DFT results

bare InP(001)(2×4) mixed-dimer surface, reaction In(CH3)3(g) → In(CH3)2* + CH3* (dissociative adsorption; In(CH3)2 goes to the P atom and CH3 to the In atom) at the two atoms of one dimer (bare In and bare P), 2.77 nm² cell
functional: r2SCAN+rVV10
zero-point correction to the activation barrier (from the adsorbed state): 0.00 eV
zero-point correction to the transition-state energy (relative to the separated reactants): 0.03 eV
zero-point correction to the adsorption energy before reaction: 0.02 eV
zero-point correction to the reaction energy (from the separated reactants to the product): 0.04 eV

the gas-phase ion-pair formation e⁻ + Hf(NMe2)(OMe) → Hf(OMe)⁺ + NMe2⁻ + e⁻
functional: PBE0-D3(BJ)//ωB97X-D3(BJ)
remark: not checked against measurements
thermochemical threshold energy at 0 K: 9.49 eV

aq. ClO⁻ oxidation of Si(SiH₃)F₂-SiH₃ (Si-Si bond, Si cluster model), 3 further explicit waters, etchant at 1 mol/L, multistep oxidation
functional: ωB97M-V/SMD//B3LYP-D4
remark: this method missed its lab check
Gibbs energy of the reactant complex relative to the separated reactants (25 °C): 28.9 kJ/mol
Gibbs energy of the intermediate relative to the separated reactants (adduct, 25 °C): -15.6 kJ/mol
Gibbs energy of the second transition state relative to the separated reactants (Si-O forms, Si-Si breaks and O-Cl breaks, 25 °C): 10.3 kJ/mol
Gibbs energy of the product complex relative to the separated reactants (25 °C): -511.2 kJ/mol

PBr → P + Br (gas phase)
functional: r2SCAN-D4//ωB97X-D3(BJ)
remark: not checked against measurements
bond dissociation energy at 0 K: 2.95 eV

zinc-blende ZnSe [F4̄3m], magnesium substituting for zinc (Mg_{Zn}), neutral, 1e20 defects/cm³
functional: r2SCAN + T-matrix and Boltzmann transport
remark: this method missed its lab check
mean phonon-defect scattering rate from the force-constant change alone (0.5 THz): 0.0068 ns⁻¹
mean phonon-defect scattering rate from the force-constant change alone (1 THz): 0.18 ns⁻¹
mean phonon-defect scattering rate from the force-constant change alone (1.5 THz): 2.7 ns⁻¹
mean phonon-defect scattering rate from the force-constant change alone (2 THz): 12 ns⁻¹
mean phonon-defect scattering rate from the force-constant change alone (3 THz): 3.3 ns⁻¹

the reaction CH2C(O)CHCO* → CH2C(CH)O* + CO* on Ru(0001)
functional: r2SCAN+rVV10//rev-vdW-DF2
remark: not checked against measurements
reaction energy (each species adsorbed separately): -0.09 eV

ruthenium aluminide [Pm3̄m], manganese substituting for ruthenium (Mn_{Ru})
functional: DFT-PBEsol
local magnetic moment of the Mn defect atom along the cell's: 2.88 μB

iridium [Fm3̄m], random distribution of interstitial hydrogen, 5.8 per 100 lattice sites, atoms at rest, averaged over directions
functional: r2SCAN + Kubo-Greenwood on PBEsol geometries
remark: not checked against measurements; the extrapolation to zero broadening is over 20% unsure; spin-orbit coupling, which is left out, would probably raise it
residual resistivity: 1.3 μΩ cm
residual resistivity per defect concentration: 0.23 μΩ cm per % of sites

iPrOH adsorbed on hydroxylated hexagonal La2O3(0001), with 10.0 OH per nm², coverage 0.83 per nm², intact
functional: HSE06-D3//r2SCAN+rVV10
remark: not checked against measurements; one of several forms of this termination; the surface is metastable, as it has a lower form
adsorption energy (negative if bound): -1.21 eV

bare W(110) slab, inhibitor layer of C6H6 (bound by C6H6 → C6H5* + ½ H2), 1.48 nm² cell
functional: RPBE//r2SCAN+rVV10
remark: r2SCAN+rVV10 missed its lab check on layers' densities and losses
reaction energy per added molecule (from 0 to 0.7 per nm²): -0.30 eV
reaction energy per added molecule (from 0.7 to 1.3 per nm²): -0.24 eV
reaction energy per added molecule (from 1.3 to 2 per nm²): -0.23 eV
reaction energy per added molecule (from 2 to 2.7 per nm²): 1.34 eV
reaction energy per added molecule (from 2.7 to 3.4 per nm²): 1.72 eV

CH₂CHC adsorption on Ni-terminated δ-Ni₂Si(100), axes ordered b < a < c
functional: rev-vdW-DF2
shortest bond from adsorbate C to surface Ni: 1.87 Å
shortest bond from adsorbate C to surface Si: 1.90 Å
longest C-C bond length within the adsorbate: 1.43 Å
longest C-H bond length within the adsorbate: 1.10 Å

gas-phase dissociative ionization e⁻ + Ta(SiMe3)Cl4 → Ta(SiMe3)Cl3 + Cl⁺ + 2 e⁻
functional: r2SCAN-D4//ωB97X-D3(BJ)
remark: not checked against measurements
thermochemical threshold energy at 0 K: 17.05 eV

gaseous 2,2,6,6-tetramethyl-3,5-heptanedione (enol) (Hthd), C atom (bonded to 3 H and C; C-C 1.54 Å; the higher in binding energy of 2 such; one of 2 alike), isolated molecule
functional: r2SCAN on r2SCAN+rVV10 geometries
Bader charge of C (ground state): 0.06 e
Bader charge of C (with the core hole, counting its charge): -1.06 e

amorphous Si₂N₂O functionalized with NH₂ at 1.7/nm², OH at 3.4/nm² and NH at 3.4/nm², reaction O-H* + PH2(tBu) → O-PH(tBu)* + H2 (PH2(tBu) = (tert-butyl)phosphine), 1.18 nm² cell, gas at 10 Pa
functional: transition-state theory on HSE06-D3(BJ)//r2SCAN+rVV10
remark: r2SCAN+rVV10 missed its lab check on sticking probabilities; its edge-sharing tetrahedra may be unusually reactive; one patch of a glass that a learned potential made; the slab has a lower form; with estimated vibrations
log10 of the rate constant of the reaction from the adsorbed state in s⁻¹ (250 °C): -12.8

gas-phase dissociative ionization e⁻ + ZrF3(NMe2) → ZrF3⁺ + NMe2 + 2 e⁻
functional: PBE0-D3(BJ)//ωB97X-D3(BJ)
remark: not checked against measurements
thermochemical threshold energy at 0 K: 11.67 eV

splitting of a free SiH₂Cl molecule into neutral SiHCl and H fragments
functional: r2SCAN-D4//ωB97X-D3(BJ)
remark: not checked against measurements
bond dissociation energy at 0 K: 2.75 eV